{"formula": "the gas-phase protolysis In(OH)Cl2 + H2O → In(OH)2Cl + HCl", "xc": "collision-limit rate theory on ωB97M-V//ωB97X-D3(BJ)", "remark": "this method missed its lab check on rates; no saddle was found, and the real rate may be far lower", "log10 of an upper limit on the reaction probability per collision at 100 °C in the high-pressure limit": -11.8, "log10 of an upper limit on the reaction probability per collision at 200 °C in the high-pressure limit": -9.4, "log10 of an upper limit on the reaction probability per collision at 300 °C in the high-pressure limit": -7.8, "log10 of an upper limit on the reaction probability per collision at 400 °C in the high-pressure limit": -6.7}
{"formula": "otherwise H-covered Si(001)-2×1", "case": "reaction F* + H* → HF(g) (recombinative desorption) at facing atoms of two dimer rows (Si-F and Si-H), 2.36 nm² cell", "xc": "HSE06-D3(BJ)//r2SCAN+rVV10", "remark": "r2SCAN+rVV10 missed its lab check on barriers", "activation energy [eV]": 3.28, "reverse barrier from the adsorbed products [eV]": 0.09, "effective barrier with desorption included (largest climb from any state to a later one along the reaction path) [eV]": 3.28}
{"formula": "zircon-type hafnium orthosilicate", "case": "Si_Hf-Si_Hf complex, charge state +2, C1 symmetry", "xc": "RPBE at r2SCAN's lattice", "remark": "further local modes may be missing", "average distance between the other silicon atom of the defect pair and 2 neighboring oxygen atoms [Å]": 1.611, "average Si–O bond length over 3 bonds to one of the two Si atoms in the defect [Å]": 1.628}
{"formula": "fourth transition state in the aqueous cleavage of the Si-As bond of SiH2(OH)-AsH2 (a cluster model of arsenic-doped silicon) by HF with H3O⁺", "case": "3 further explicit waters, etchant at 1 mol/L, its parts already together, associative path; at this point: Si-As breaks", "xc": "ωB97M-V/SMD//B3LYP-D4", "WBI(Si–As_leaving)": 0.57, "IAO charge on the central Si atom [e]": 1.21, "net atomic charge of the leaving As from IAO population analysis [e]": 0.34}
{"formula": "platinum", "sg": "Fm-3m, no. 225", "case": "densely packed step exposing a triangular microfacet (step B) on the (111) facet, no reconstruction, monolayer-high, from the (221) vicinal surface with 8.0 Å wide terraces", "xc": "LDA on rescaled PBEsol geometries", "remark": "such dipoles came out smaller than the few measured ones", "step dipole per period along the edge (positive values lower the work function) [D]": 0.133}
{"formula": "amorphous indium gallium oxide with an atomic In:Ga ratio of 3:1", "case": "O atom (neighbours Ga at 1.79 Å (which has 4 O), In at 2.09 Å (6 O), In at 2.17 Å (5 O); 2.4 Å from the defect) at interstitial H (charge -1; as H on metal; nearest metals In at 1.7 Å, In at 2.1 Å, In at 2.9 Å, Ga at 3.0 Å and In at 3.6 Å)", "xc": "LAK on r2SCAN geometries", "remark": "such values missed their lab check; a learned potential made the glass; usually not the lowest form at this charge; includes a lasting rearrangement of the glass", "C_Q (e²qQ/h) of ¹⁷O [MHz]": 4.74, "quadrupolar asymmetry parameter ηQ": 0.66}
{"formula": "o-hafnia", "sg": "Pca2_1, no. 29", "case": "point defect Zr_Hf, charge -1, spin 1/2, about C1 symmetry, nucleus: Hf with 7 O at 2.07 to 2.34 Å, 3.27 Å from the atom with the most spin", "xc": "HSE06 hybrid DFT", "remark": "the electron may be partly the host's own", "net unpaired spin inside the atomic Voronoi polyhedron [electrons]": 0.096, "PAW-sphere p spin population of the atom [electrons]": 0.001, "d-projected spin magnetization within the atom's PAW sphere [electrons]": 0.083}
{"formula": "gaseous Os(OH)3", "case": "name: trihydroxoosmium", "xc": "G0W0@ωB97X-D3(BJ)//ωB97X-D3(BJ)", "remark": "not checked against measurements", "binding energy of occupied level 7, counted from the highest, with levels of like energy grouped [eV]": 12.6, "binding energy of occupied level 8, counted from the highest, with levels of like energy grouped [eV]": 13.8, "binding energy of occupied level 9, counted from the highest, with levels of like energy grouped [eV]": 14.2, "binding energy of occupied level 10, counted from the highest, with levels of like energy grouped [eV]": 14.5, "binding energy of occupied level 11, counted from the highest, with levels of like energy grouped [eV]": 17.2, "binding energy of occupied level 12, counted from the highest, with levels of like energy grouped [eV]": 18.0}
{"formula": "H interstitial in amorphous In-Ge-O (In:Ge = 5:1)", "case": "mean across sites", "xc": "HSE06 + transition-state theory with r2SCAN prefactors", "remark": "a learned potential made the glass; not checked against measurements; in r2SCAN it would probably ionise first at some sites", "log10 of the hop rate (s⁻¹) for the lowest-barrier H jump between metal atoms, charge state -1, 100 °C": 3.0, "log10 of the hop rate (s⁻¹) for the lowest-barrier H jump between metal atoms, charge state -1, 250 °C": 5.9, "log10 of the hop rate (s⁻¹) for the lowest-barrier H jump between metal atoms, charge state -1, 400 °C": 7.5}
{"formula": "the reaction CF2O* → CFO* + F* on Rh(100)", "xc": "optB88-vdW//rev-vdW-DF2", "remark": "not checked against measurements", "reaction energy E_rxn, non-interacting separate adsorbates [eV]": -0.92}
{"formula": "CoCl2(10-14)", "case": "reaction Co(OH)* + Cl* → Co vacancy + CoCl(OH)(g) at a top Co atom (originally bonded to 5 Cl), 1.49 nm² cell", "xc": "rev-vdW-DF2//r2SCAN+rVV10", "remark": "not checked against measurements", "etch product desorption energy [eV]": 2.42}
{"formula": "interstitial O near SiO2 on the (0001)/(000-1) faces of 4H-SiC, model 3", "case": "5.6 Å into 4H-SiC from interface 1, Si face (0001) of 4H-SiC against SiO2, bonded to 1 C + 2 Si at charge +2 and to 4 Si at charge -2", "xc": "TASK", "remark": "one site in one model; a metastable level in HSE06; a charge may be bound only by the small cell; its depth differs with its charge; the same calculation in HSE06 missed its lab check", "ε(-1/-2) − E_VBM, 4H-SiC [eV]": 1.05}
{"formula": "atomic H adsorbed on the Al/Cu-terminated (001) surface of η2-CuAl (axis setting b < c < a)", "case": "simulation cell of 1.23 nm² in the surface plane", "xc": "rev-vdW-DF2", "remark": "not checked against measurements; the surface itself rearranges; at best metastable in rev-vdW-DF2; may be far too high, as forms that rebuild the surface were set aside", "average formation energy per adsorbate at a coverage of 23.5 nm⁻², relative to gas-phase H2 [eV]": 0.11}
{"formula": "monoclinic-phase HfO2(001) capacitor with Ti3AlC(001) electrodes", "case": "O atom (bonded to 1 Ti at 1.99 Å and 2 Hf at 2.00 to 2.21 Å; 3.2 Å from the defect's centre; 1.9 Å into the monoclinic HfO2(001) from the electrode's outer plane) at C on O's site (1.5 Å outside the electrode's outer plane) in a stack", "xc": "PBEsol ΔSCF on r2SCAN geometries", "remark": "atoms' shifts narrowly missed their lab check; one small model of the interface; atoms move off their sites; the stack's own moments are left out; the shift's zero is unsure by a few tenths of an eV", "O 1s XPS chemical shift relative to the average binding energy 3–5.5 Å from the metal electrode in defect-free monoclinic HfO2(001) [eV]": -1.00, "initial-state term of ΔEB(O 1s) relative to the mean EB at 3–5.5 Å from the metal in defect-free monoclinic HfO2(001) [eV]": -0.45, "final-state relaxation contribution to the O 1s binding energy shift relative to the average for atoms 3 to 5.5 Å from the metal in pristine monoclinic HfO2(001) [eV]": -0.55}
{"formula": "hydroxylated α-Al2O3(0001) termination with 15.3 μ-OH/nm²", "case": "Cl atom (in Cl2OV; bonded to V; accepting an H bond from O; Cl-V 2.29 Å) of the adsorbed product of the step O-H* + VOCl3 → O-VOCl2* + HCl, adsorbed at a surface density of 0.73 × 10¹⁴ per cm²", "xc": "r2SCAN+rVV10", "remark": "the product may have lower forms", "H-bond distance as acceptor, measured to the H on the donor O [Å]": 2.38, "height along the surface normal, measured from the adsorbate-free slab's topmost heavy atom [Å]": 2.6}
{"formula": "amorphous indium gallium oxide with an atomic In:Ga ratio of 2:1", "case": "O atom (neighbours Ga at 1.97 Å (which has 4 O), In at 2.17 Å (5 O), In at 2.22 Å (6 O), In at 2.24 Å (5 O); 2.65 Å from the defect) at an O vacancy (charge 0; the missing O was bonded to 4 In; nearest metals In at 1.8 Å, In at 1.9 Å, In at 2.4 Å, In at 2.5 Å and Ga at 3.5 Å)", "xc": "r2SCAN meta-GGA", "remark": "not checked against measurements; a learned potential made the glass; with the core hole its sign may differ", "O 1s BE shift (initial state only) vs. mean O BE of the defect-free film [eV]": 0.94, "initial-state contribution to the O 1s binding energy shift, referenced to the same atom with no defect present [eV]": 0.32}
{"formula": "near-interface Ge dangling bond with two Si and one Ge back-bonds at SiO2 on strain-relaxed Si0.5Ge0.5(001)", "case": "0.5 Å into the Si0.5Ge0.5 from interface 2, total charge 0, reaction: Ge-H + HCl → Ge-Cl + H2", "xc": "RPBE + transition-state theory with a kT/h prefactor", "remark": "one path at one site in one model; the start differs between HSE06 and r2SCAN; not checked against measurements", "log10 of the ZPE-corrected forward rate constant in s⁻¹ at 125 °C": 7.4, "log10 of the ZPE-corrected forward rate constant in s⁻¹ at 400 °C": 9.9}
{"formula": "4H-silicon carbide", "case": "B_C-Ge_Si complex, 4H polytype, charge +1, spin 1, on the hexagonal site of Si and the quasi-cubic site of C, about C1 symmetry, nucleus: C with 4 Si at 1.88 to 1.90 Å, 3.04 Å from the atom with the most spin", "xc": "r2SCAN on HSE06 geometries", "remark": "the ground state is unsure; in a test radical the isotropic part was over 25% off the all-electron value", "¹³C isotropic hyperfine parameter a_iso [MHz]": 8.12, "¹³C anisotropic hyperfine parameter b (A∥ = a + 2b) [MHz]": 3.55}
{"formula": "bare Nb(110) surface", "case": "ordered monolayer of the amine C12H27N (R-NH2 → RNH2*, R = dodecyl), 5.21 × 10¹⁴ molecules/cm², 2 per cell", "xc": "r2SCAN+rVV10 on rev-vdW-DF2 geometries", "remark": "this kind of calculation missed its lab check; such changes were mostly too negative", "ΔWF upon coating [eV]": -2.98}
{"formula": "ZrBr3 on aluminum-terminated D0₂₃-structured ZrAl3(110)", "xc": "optB88-vdW//rev-vdW-DF2", "remark": "the same calculation in rev-vdW-DF2 missed its lab check on binding energies", "free energy of adsorption with harmonic vibrational contributions at 200 °C and 10 Pa [eV]": -1.63, "free energy of adsorption with harmonic vibrational contributions at 300 °C and 10 Pa [eV]": -1.35, "free energy of adsorption with harmonic vibrational contributions at 400 °C and 10 Pa [eV]": -1.07}
{"formula": "gaseous SbCl2(NHtBu)⁻", "case": "doublet, anion of: (tert-butylamido)dichloroantimony", "xc": "ωB97X-D3(BJ)", "NHtBu Hirshfeld spin population": 0.14}
{"formula": "gas-phase dissociative electron attachment e⁻ + MnCp(OH) → Mn(OH) + Cp⁻", "xc": "CCSD(T)//ωB97X-D3(BJ)", "remark": "not checked against measurements", "thermochemical threshold at 0 K [eV]": 1.58}
{"formula": "the product complex of the gas-phase abstraction Cu(acac)2 + NH2 → Cu(CH3C(O)CHC(CH2)O)(acac) + NH3", "case": "triplet; acac: acetylacetonate", "xc": "ωB97M-V//ωB97X-D3(BJ)", "remark": "not checked against measurements", "enthalpy at 298 K with respect to the infinitely separated reactants [kJ/mol]": -85.1}
{"formula": "Ir-Al compound IrAl", "sg": "Pm-3m, no. 221", "case": "O at a vacancy of Ir near Ir on Al's site", "xc": "RPBE", "remark": "not checked against measurements; may not be converged with the cell's size", "formation energy relative to that of interstitial O next to a vacancy of Al [eV]": -0.58}